Calculated properties

We ran DFT (r2SCAN) on the (11-20) facet of Y-Ag-In-Ga compound Y4Ag2InGa in R-3m (12.8 Å film) and found that its avg. NN distance rNN is 3.058 Å, its distance between the top and bottom atomic planes of the slab is 10.75 Å and its min. internuclear distance is 2.918 Å.
When the (0001) facet of Au-Ag-Zn compound Au2AgZn4 in R-3m (20.7 Å film) is calculated with DFT (r2SCAN), the avg. NN distance rNN is 2.592 Å, the distance between the top and bottom atomic planes of the slab is 18.93 Å and the min. internuclear distance is 2.534 Å.
We ran DFT (r2SCAN) on the (11-20) surface of Nb2CP in P63/mmc (4.9 Å film) and found that its avg. NN distance rNN is 2.238 Å, its distance between the top and bottom atomic planes of the slab is 3.833 Å and its min. internuclear distance is 2.134 Å.
When a (10-10) film of Co3AuSn2 (about 11 Å thick (on the ordered crystal's own axes), with Si for the outermost Sn) is calculated with DFT (PBEsol), the avg. NN distance rNN is 2.437 Å, the thickness d from the bottommost to the topmost atom is 9.581 Å and the minimum distance d_min from a substitution site to any atom in the rest of the slab is 2.204 Å.
When the Rh2O3(II)-type diiron trioxide(100) surface in Pbcn (13.8 Å film) is calculated with DFT (r2SCAN), the avg. NN distance rNN is 1.953 Å, the distance between the top and bottom atomic planes of the slab is 13.33 Å and the min. internuclear distance is 1.852 Å.
We ran r2SCAN+rVV10 on a sheet of HfMoSn3Se10 in Cm (2 layers) and found that its avg. NN distance rNN is 2.641 Å, its thickness d from the bottommost to the topmost atom is 9.527 Å and its mean spacing of neighbouring layers is 6.182 Å.
We ran DFT (PBEsol) on the (010) facet of Co-Pt-Ni compound Co2PtNi3 in Amm2 (7.7 Å film) and found that its avg. NN distance rNN is 2.381 Å, its distance between the top and bottom atomic planes of the slab is 6.422 Å and its min. internuclear distance is 2.317 Å.
We ran DFT (r2SCAN) on the ZrPo(10-10) surface in P6_3/mmc (6.5 Å film) and found that its avg. NN distance rNN is 3.033 Å, its distance between the top and bottom atomic planes of the slab is 5.601 Å and its min. internuclear distance is 3.029 Å.
When the HgNaPS4(100) surface in I-4 (12.7 Å film) is calculated with DFT (PBEsol), the avg. NN distance rNN is 2.205 Å, the distance between the top and bottom atomic planes of the slab is 11.51 Å and the min. internuclear distance is 1.979 Å.
We ran DFT (r2SCAN) on the (10-10) facet of Sc-Pt-Sn compound Sc3Pt2Sn3 in P-62m (6.4 Å film) and found that its avg. NN distance rNN is 2.744 Å, its distance between the top and bottom atomic planes of the slab is 4.801 Å and its min. internuclear distance is 2.689 Å.
We ran DFT (r2SCAN) on the (10-10) facet of Co-Ni compound Co5Ni in P-62m (3.7 Å film) and found that its avg. NN distance rNN is 2.360 Å, its distance between the top and bottom atomic planes of the slab is 2.364 Å and its min. internuclear distance is 2.298 Å.
We ran hybrid DFT (HSE06) on the scheelite-type caesium pertechnetate(001) surface (13.9 Å film) and found that its avg. NN distance rNN is 1.938 Å, its distance between the top and bottom atomic planes of the slab is 12.51 Å and its min. internuclear distance is 1.689 Å.
When the (110) facet of Ta-W-Cu compound Ta5W4Cu in P4/mmm (4.5 Å film) is calculated with DFT (r2SCAN), the avg. NN distance rNN is 2.617 Å, the distance between the top and bottom atomic planes of the slab is 2.238 Å and the min. internuclear distance is 2.553 Å.
We ran DFT (r2SCAN) on the (101) facet of iron cobalt nitride Fe6Co2N in I4/mmm (8.2 Å film) and found that its avg. NN distance rNN is 2.041 Å, its distance between the top and bottom atomic planes of the slab is 6.973 Å and its min. internuclear distance is 1.861 Å.
When the (101) surface of Rh3Si in I4/mcm (10.8 Å film) is calculated with DFT (r2SCAN), the avg. NN distance rNN is 2.408 Å, the distance between the top and bottom atomic planes of the slab is 9.076 Å and the min. internuclear distance is 2.363 Å.
We ran DFT (r2SCAN) on the (100) surface of CaHfIr in P4/nmm (6.7 Å film) and found that its avg. NN distance rNN is 2.759 Å, its distance between the top and bottom atomic planes of the slab is 4.476 Å and its min. internuclear distance is 2.490 Å.
We ran DFT (PBEsol) on the (110) facet of Fe-Co-Pd-Ni compound Fe4CoPd2Ni in P4mm (9.4 Å film) and found that its avg. NN distance rNN is 2.447 Å, its distance between the top and bottom atomic planes of the slab is 7.762 Å and its min. internuclear distance is 2.329 Å.
We ran DFT (r2SCAN) on the (10-11) surface of LaAl2C2 in P-3m1 (8.2 Å film) and found that its avg. NN distance rNN is 2.172 Å, its distance between the top and bottom atomic planes of the slab is 6.554 Å and its min. internuclear distance is 1.990 Å.
We ran DFT (r2SCAN) on the (010) facet of lead tin telluride PbSn5Te6 in C2/m (6.7 Å film) and found that its avg. NN distance rNN is 3.109 Å, its distance between the top and bottom atomic planes of the slab is 4.384 Å and its min. internuclear distance is 3.096 Å.
When the (100) surface of stannite Cu2HgGeTe4 in I-42m (12.3 Å film) is calculated with DFT (r2SCAN), the avg. NN distance rNN is 2.631 Å, the distance between the top and bottom atomic planes of the slab is 12.77 Å and the min. internuclear distance is 2.487 Å.
We ran DFT (r2SCAN) on the (010) facet of Sr-Pd-Ag compound Sr2PdAg in P2_1/m (4.6 Å film) and found that its avg. NN distance rNN is 2.843 Å, its distance between the top and bottom atomic planes of the slab is 2.625 Å and its min. internuclear distance is 2.714 Å.
We ran DFT (PBEsol) on the (0001) facet of In-Sn compound InSn3 in P6_3/mmc (10.9 Å film) and found that its avg. NN distance rNN is 3.263 Å, its distance between the top and bottom atomic planes of the slab is 8.415 Å and its min. internuclear distance is 3.240 Å.
We ran DFT (r2SCAN) on the Y4CTe2(001) surface in C2/m (21.8 Å film) and found that its avg. NN distance rNN is 2.640 Å, its distance between the top and bottom atomic planes of the slab is 19.52 Å and its min. internuclear distance is 2.324 Å.
When the (11-20) surface of CaNbB4 in P6/mmm (4.6 Å film) is calculated with DFT (r2SCAN), the avg. NN distance rNN is 1.993 Å, the distance between the top and bottom atomic planes of the slab is 4.001 Å and the min. internuclear distance is 1.664 Å.
When the (100) surface of MoPt4 in I4/m (9.3 Å film) is calculated with DFT (r2SCAN), the avg. NN distance rNN is 2.672 Å, the distance between the top and bottom atomic planes of the slab is 8.425 Å and the min. internuclear distance is 2.639 Å.
When the (110) facet of Ca-Hf-Ni compound CaHfNi2 in P4/mmm (6.8 Å film) is calculated with DFT (r2SCAN), the avg. NN distance rNN is 2.654 Å, the distance between the top and bottom atomic planes of the slab is 5.349 Å and the min. internuclear distance is 2.481 Å.
We ran DFT (PBEsol) on a (100) film of MgAg2Cu (about 10 Å thick ({110} on the underlying tetragonal axes), with Pd for the outermost Ag) and found that its avg. NN distance rNN is 2.701 Å, its thickness d from the bottommost to the topmost atom is 8.145 Å and its minimum distance d_min from a substitution site to any atom in the rest of the slab is 2.628 Å.
When the (010) surface of LiSbS in P21/m (10.9 Å film) is calculated with DFT (r2SCAN), the avg. NN distance rNN is 2.427 Å, the distance between the top and bottom atomic planes of the slab is 8.888 Å and the min. internuclear distance is 2.390 Å.
When the cesium calcium tribromide(100) surface in Cmcm (8.6 Å film) is calculated with hybrid DFT (HSE06), the avg. NN distance rNN is 2.933 Å, the distance between the top and bottom atomic planes of the slab is 7.462 Å and the min. internuclear distance is 2.711 Å.
We ran DFT (PBEsol) on the (11-20) facet of Co-Ni-Cu compound Co4NiCu2 in R-3m (4.9 Å film) and found that its avg. NN distance rNN is 2.368 Å, its distance between the top and bottom atomic planes of the slab is 3.660 Å and its min. internuclear distance is 2.332 Å.
We ran DFT (r2SCAN) on the (100) facet of strontium nickel germanide SrNiGe2 in Cmmm (4.1 Å film) and found that its avg. NN distance rNN is 2.544 Å, its distance between the top and bottom atomic planes of the slab is 2.659 Å and its min. internuclear distance is 2.277 Å.
When the (110) facet of niobium ruthenium silicide NbRu5Si4 in P4/mmm (8.2 Å film) is calculated with DFT (r2SCAN), the avg. NN distance rNN is 2.489 Å, the distance between the top and bottom atomic planes of the slab is 6.328 Å and the min. internuclear distance is 2.420 Å.